{"compound": "rhombohedral TlBiSeTe", "space_group": "R3m", "system": "(11-20) surface plane, slab thickness = 8.7 Å", "method": "PBE0@PBE", "ionization energy [eV]": 5.19}
{"compound": "hexagonal SnSSe", "space_group": "P6_3mc", "system": "atomically thin sheet, 2 ML", "method": "PBE+D3(BJ)", "remark": "doubtful", "ionization energy [eV]": 6.35}